DFT results

At the vdW-DF2 level, F2 adsorbed on θ-TaN(0001), with a full layer of NH in the places of the next N (coverage 1.12 per nm², reacted: split into 2 × F (on Ta), 1 F-F bond opened) (remark: an idealized termination) shows a shortest adsorbate–surface F–Ta distance of 1.96 Å.